First-principles data

We ran DD-r²SCANH with spin-orbit coupling on AcAgSe2 (P2_1/c) and found that its calculated band gap is 2.0 eV.

We ran DFT-HSE06 on Ag6MnTaSe8 (F-43m) and found that its calculated band gap is 0.5 eV.

We ran r²SCAN+rVV10 on CaGa2Te4 (I422) and found that its calculated band gap is 0.4 eV.

When Zn2Ge3O8 (C2/m) is calculated with DFT-HSE06, the calculated band gap is 4.2 eV.

When CaCrO4 (calcium chromate(VI)) (I4_1/amd) is calculated with HSE06+D3, the calculated band gap is 3.8 eV.

We ran DFT-HSE06 on Rh2UO6 (P4_2/mnm) and found that its calculated band gap is 2.1 eV.

When Mg4TeSe3 (P-43m) is calculated with an optimally tuned hybrid with spin-orbit coupling, the calculated band gap is 3.8 eV.

We ran DFT-r2SCAN on Nd3PS2 (Immm) (remark: 4f levels left out) and found that its calculated band gap is 0.0 eV.

We ran DFT-HSE06 on Ag2CdGeTe3S (Cm) and found that its calculated band gap is 0.7 eV.

When CaZn2F6 (C2/m) is calculated with DFT-r2SCAN, the calculated band gap is 5.1 eV.

When Ba2UAs3 (C2/m) is calculated with DFT-r2SCAN, the calculated band gap is 0.7 eV.

We ran DFT-HSE06 on Ba3Mo2O7 (I4/mmm) and found that its calculated band gap is 1.4 eV.

When Sc3BO6 (Cmc2_1) is calculated with DFT-HSE06, the calculated band gap is 5.6 eV.

We ran HSEsol on CdAlSbTe (R3m) and found that its calculated band gap is 1.7 eV.

We ran DFT-PBEsol on InGaBi2 (I-42d) and found that its calculated band gap is 0.0 eV.

When Ti2SnO6 (P4_2/mnm) is calculated with DD-RSH-CAM with spin-orbit coupling, the calculated band gap is 4.2 eV.